First-principles data

Q: What does harmonic transition-state theory on RPBE//rev-vdW-DF2 give for the reaction Zr(N(CH3)2)3(Cp)* → Zr(N(CH3)2)3* + (Cp)* on Al-terminated D023-ZrAl3(110) (remark: only an estimate, as no saddle converged)?
A: The 300 °C reverse rate constant per site at unit coverages, log10(k/s⁻¹) is -4.1 and the log10 of the reactive uptake coefficient per gas-surface collision at T = 300 °C is -21.1.

Task: estimate the harmonic transition-state theory on optB88-vdW//rev-vdW-DF2 result for the reaction Ru(CH2CHCHCH2)(PhEt)* → Ru(PhEt)* + CH2CHCHCH2* on Ru(10-11) (PhEt: ethylbenzene) (remark: the same calculation in rev-vdW-DF2 missed its lab check on barriers).
Answer: 300 °C reverse rate constant per site at unit coverages, log10(k/s⁻¹) 10.4